Na16Tl4GeTe12 (I23) was studied in HSE, where its net magnetic moment equals 0.00 μB per atom.
TaW2 (P-3c1) was studied in r²SCAN, where its net magnetic moment equals 0.00 μB per atom.
Within r²SCAN, BePtO3 (R-3c) is found to have a net magnetic moment of 0.00 μB per atom.
ZnHfN2 (Pna21) was studied in r²SCAN, where its net magnetic moment equals 0.00 μB per atom.
Nd3Sc2Al3O12 (Ia-3d) was studied in r²SCAN (remark: 4f moments left out), where its net magnetic moment equals 0.00 μB per atom.
Within GGA-PBEsol, MgRh2Sn4 (R-3m) is found to have a net magnetic moment of 0.00 μB per atom.
Li4ON2 (P4/mmm) was studied in r²SCAN, where its net magnetic moment equals 0.00 μB per atom.
SnTaS3 (Pnma) was studied in r²SCAN, where its net magnetic moment equals 0.00 μB per atom.
TiTaVO6 (P42nm) was studied in r²SCAN (remark: the magnetic order is undecided), where its net magnetic moment equals 0.22 μB per atom.
Sr2Al3O6 (I-43m) was studied in HSE, where its net magnetic moment equals 0.00 μB per atom.
PbDyBi3Si3O13 (P-3) was studied in r²SCAN (remark: 4f moments left out), where its net magnetic moment equals 0.00 μB per atom.
KNa3Ba4Mg4Ga4Se16 (C2) was studied in r²SCAN, where its net magnetic moment equals 0.00 μB per atom.
CaMgMnTi3O8 (R3m) was studied in r²SCAN (remark: the magnetic order is undecided), where its net magnetic moment equals 0.21 μB per atom.
Pd4Zn2As (P4/mmm) was studied in r²SCAN, where its net magnetic moment equals 0.00 μB per atom.
Cs5SnBiP2 (P21/c) was studied in r²SCAN+rVV10, where its net magnetic moment equals 0.00 μB per atom.
Within r²SCAN+rVV10, CsAgTe (P63/mmc) is found to have a net magnetic moment of 0.00 μB per atom.
Within r²SCAN+U, Cr16O23 (P2) is found to have a net magnetic moment of 0.00 μB per atom.
BaCu2Zn9 (I41/amd) was studied in r²SCAN, where its net magnetic moment equals 0.00 μB per atom.
Within r²SCAN, Mg2In (P-62m) is found to have a net magnetic moment of 0.00 μB per atom.
TaReTe (F-43m) was studied in r²SCAN, where its net magnetic moment equals 0.00 μB per atom.
Within rev-vdW-DF2, CdZnIn4Sn2As8 (P-42m) is found to have a net magnetic moment of 0.00 μB per atom.
ordered Mg0.5Hg0.5O (R-3m) was studied in HSE, where its net magnetic moment equals 0.00 μB per atom.
HgIn2Te4 (R3) was studied in r²SCAN+rVV10, where its net magnetic moment equals 0.00 μB per atom.
Within GGA-PBEsol, TaNb5InBi (Pmm2) is found to have a net magnetic moment of 0.00 μB per atom.